Computed values

Within PET-OMAD-S (machine-learned potential), a neutral C vacancy in ZnC (P-3m1) (36-atom cell, C-rich) (remark: doubtful: it includes the strain energy of another functional's geometry) is found to have a defect formation enthalpy ΔH_f of 6.53 eV.
Within AM05, a neutral Pd vacancy (6-fold site) in Ca2Pd3Sb2 (C2/m) (28-atom cell, from the pure elements) (remark: doubtful: it includes the strain energy of another functional's geometry) is found to have a defect formation enthalpy ΔH_f of 1.30 eV.
Neutral interstitial N (N_{i}) in Hf4N2Zn (P2_1/m, no. 11) (28-atom host supercell, chemical potentials taken from the elemental phases) was studied in PBEsol, where its defect formation enthalpy ΔH_f equals -1.49 eV.
A neutral Ir vacancy (site 3 of 4) in V2Ir9Cu (P4/mmm) (48-atom cell, from the pure elements) was studied in PBEsol, where its defect formation enthalpy ΔH_f equals 2.90 eV.
Within PBEsol, a neutral Sc vacancy (V_{Sc}) in B2 PdSc (Sc-rich limit, 32-atom supercell) is found to have a defect formation enthalpy ΔH_f of 2.37 eV.
A neutral Ti vacancy (V_{Ti}) (next to 2 Bi and 10 Ti) in BiTi7 (I4/mmm, no. 139) (Bi-rich limit, 32-atom supercell) was studied in PBEsol, where its defect formation enthalpy ΔH_f equals 1.74 eV.
A neutral Ba vacancy (V_{Ba}) in BaH4Ti (R-3m, no. 166) (42-atom host supercell, chemical potentials taken from the elemental phases) was studied in PBEsol, where its defect formation enthalpy ΔH_f equals -1.03 eV.
Within PET-OMAD-S (machine-learned potential), a neutral Zr antisite on the Hf site (Zr_{Hf}) in HfRhRuZr (F-43m, no. 216) (32-atom host supercell, chemical potentials taken from the elemental phases) is found to have a defect formation enthalpy ΔH_f of 0.21 eV.
Within r2SCAN, a neutral Ga vacancy (V_{Ga}) in As3Ga2In2P (Fmm2, no. 42) (32-atom host supercell, chemical potentials taken from the elemental phases) is found to have a defect formation enthalpy ΔH_f of 3.81 eV.
Within r2SCAN, a neutral Y vacancy (V_{Y}) (next to 5 As and 1 Sb) in As3SbY4 (Cmmm, no. 65) (32-atom host supercell, chemical potentials taken from the elemental phases) is found to have a defect formation enthalpy ΔH_f of 6.43 eV.
Within SOGGA11, a neutral P vacancy (V_{P}) (site 2 of 8) in Al4GaIn3P8 (Pm, no. 6) (32-atom host supercell, chemical potentials taken from the elemental phases) (remark: doubtful: it includes the strain energy of another functional's geometry) is found to have a defect formation enthalpy ΔH_f of 3.41 eV.
Within r²SCAN-L, neutral H in an interstitial position (H_{i}) in Ga3Nb10Sn3 (P1, no. 1) (32-atom host supercell, chemical potentials taken from the elemental phases) (remark: doubtful: it includes the strain energy of another functional's geometry) is found to have a defect formation enthalpy ΔH_f of -0.34 eV.
Within r²SCAN+SOC, a neutral Pt vacancy (5-fold site) in Sr3Pt4Ga7 (P-1) (28-atom cell, from the pure elements) (remark: doubtful: it includes the strain energy of another functional's geometry) is found to have a defect formation enthalpy ΔH_f of 2.21 eV.
Within LDA, a neutral O vacancy (next to 1 Cd, 2 Mg and 3 Zn) in MgCdZn2O4 (P2/m) (32-atom cell, from the pure elements) (remark: doubtful: it includes the strain energy of another functional's geometry) is found to have a defect formation enthalpy ΔH_f of 4.29 eV.
A neutral Zn vacancy (V_{Zn}) in Ca3Pt7Zn2 (C2/m, no. 12) (36-atom host supercell, chemical potentials taken from the elemental phases) was studied in HSE06 (remark: doubtful: it includes the strain energy of another functional's geometry), where its defect formation enthalpy ΔH_f equals 1.69 eV.
Within HSE06, a neutral Zn-on-Co antisite in CoZnO2 (Pc) (32-atom cell, from the pure elements) (remark: doubtful: it includes the strain energy of another functional's geometry) is found to have a defect formation enthalpy ΔH_f of 0.03 eV.
Within PBEsol, neutral interstitial Ga (Ga_{i}) in AlAs4Ga3 (P2_1, no. 4) (64-atom host supercell, chemical potentials taken from the elemental phases) (remark: doubtful) is found to have a defect formation enthalpy ΔH_f of 2.05 eV.
Within r²SCAN+SOC, a neutral Sr vacancy (V_{Sr}) in Ag2Al5Sr (Immm, no. 71) (32-atom host supercell, chemical potentials taken from the elemental phases) is found to have a defect formation enthalpy ΔH_f of 3.07 eV.
Within PBEsol, a neutral Ti vacancy (V_{Ti}) in ScTi3 (P6_3/mmc, no. 194) (Ti-rich limit, 24-atom supercell) is found to have a defect formation enthalpy ΔH_f of 2.02 eV.
A neutral O vacancy (V_{O}) in O3RuTi (R-3, no. 148) (40-atom host supercell, chemical potentials taken from the elemental phases) was studied in SevenNet-0 (machine-learned potential) (remark: doubtful: it relaxed to a cell whose proportions differ from the given one's by over 8%), where its defect formation enthalpy ΔH_f equals 2.54 eV.
A neutral Si vacancy (V_{Si}) in FeScSi (P4/nmm, no. 129) (24-atom host supercell, chemical potentials taken from the elemental phases) was studied in PET-OMat-S (machine-learned potential), where its defect formation enthalpy ΔH_f equals 3.48 eV.
Within LDA, a neutral Al antisite on the Zn site (Al_{Zn}) (next to 2 Al and 10 Zn) in AlZn7 (Fm-3m, no. 225) (Al-rich limit, 32-atom supercell) (remark: doubtful: it includes the strain energy of another functional's geometry) is found to have a defect formation enthalpy ΔH_f of -0.01 eV.
A neutral Ge vacancy (V_{Ge}) in GeNi2PY (I4mm, no. 107) (25-atom host supercell, chemical potentials taken from the elemental phases) was studied in HSE06 (remark: doubtful: it includes the strain energy of another functional's geometry), where its defect formation enthalpy ΔH_f equals 2.46 eV.
A neutral Ca vacancy (V_{Ca}) in a sheet of CaPS3 (40-atom host supercell, chemical potentials taken from the elemental phases) was studied in r2SCAN, where its defect formation enthalpy ΔH_f equals 7.42 eV.